Calculations on Pb3SnS3Te [Amm2] with r2SCAN (remark: doubtful: the gap is so narrow that the bands may be crossed or inverted) yield a calculated smallest direct gap of 0.165 eV.
Calculations on ZnSnH6 [R-3] with r2SCAN yield a volume of 10.2 Å³/atom.
Calculations on RuNi2Cu3 [Pm] (-1% (010) biaxial strain) with HSEsol yield a density of states within about 0.2 eV of the Fermi level of 0.464 states/eV per atom.
With PBEsol, we obtain for AuPd5 [C2/m] (at p = 16 GPa) a volume of 14.0 Å³/atom.
Calculations on La2Rh4PtBi3 [P-4m2] with PBEsol (remark: without LO-TO splitting) yield a highest zone-center phonon of 213 cm-1.
Calculations on HfZrVSe6 [P312] with rev-vdW-DF2 yield a formation energy of -1.09 eV/atom.
With PET-OMat-S (machine-learned potential), we obtain for MgLaNi2As2 [P-3m1] a shear modulus (Hill average) of 52.59 GPa, a Young's modulus (Hill average) of 134.3 GPa, an elastic constant C11 of 201.3 GPa, an elastic constant C12 of 66.94 GPa, an elastic constant C13 of 63.07 GPa and an elastic constant C33 of 132.1 GPa.
With HSE06, we obtain for YSc4Pt5 [P4/mmm] (remark: doubtful: it includes the strain energy of another functional's geometry) a formation energy of -1.38 eV/atom.